## a-As23Se36Te41
r2SCAN+rVV10 results
remark: a learned potential made the glass
static dielectric constant: 26.2

## a-Si–H (51 at.% Si and 49 at.% H, mass density 1.760 g cm⁻³)
DFT (r2SCAN) results
remark: a learned potential made the glass
static dielectric constant: 8.494

## a-Hf0.53Sr0.3Sc0.17O1.615
DFT (r2SCAN) results
remark: a learned potential made the glass
static dielectric constant: 16.891

## amorphous Si58H22C20 at 1.937 g/cm³
DFT (r2SCAN) results
remark: a learned potential made the glass
static dielectric constant: 9.977

## a-Hf0.57Al0.28Ba0.15O1.71
DFT (r2SCAN) results
remark: a learned potential made the glass
static dielectric constant: 14.799

## a-Zn0.79In0.21O1.1
DFT (r2SCAN) results
remark: a learned potential made the glass
static dielectric constant: 13.420

## a-Al0.54P0.24Si0.22O1.85
DFT (r2SCAN) results
remark: a learned potential made the glass
static dielectric constant: 5.174

## amorphous Ge47Se30Te23
DFT (r2SCAN) results
remark: a learned potential made the glass
static dielectric constant: 23.259